Simulation summary

Calculations on MgSnYb in P-62m with DFT (r2SCAN) yield a ρ of 6.77 g/cm^3, an atomisation energy per atom of 2.97 eV per atom and a DOS at EF of 0.16 per eV per atom.
With r²SCAN+rVV10, we obtain for FeSi in Pm-3m an average volume per atom of 10.1 Å³ per atom.